TiTaO$_{4}$ (No. 65) by r2SCAN -> calculated density 7.22 g/cm^3, energy above the convex hull of competing phases 28 meV atom⁻¹, atomisation energy per atom 7.12 eV atom⁻¹, N(E$_{F}$) 0.36 per eV per atom